DFT results

| Formula | System | Method | Remark | log10(k/s⁻¹) for barrier crossing from the adsorbed state at 25 °C | log10(k/s⁻¹) for barrier crossing from the adsorbed state at 250 °C | log10(k/s⁻¹) for barrier crossing from the adsorbed state at 600 °C |
|---|---|---|---|---|---|---|
| α-cristobalite SiO2(101) with 4.9 Si-H per nm² | etch step (*O)3SiH + HF(g) + H2O(g) → (*O)2SiHF + *OH + H2O(g) (HF breaking the Si-O back bond, with H2O as the proton's relay), 1.63 nm² cell | transition-state theory on r2SCAN+rVV10 | this method missed its lab check on barriers | -1.6 | 3.5 | 6.2 |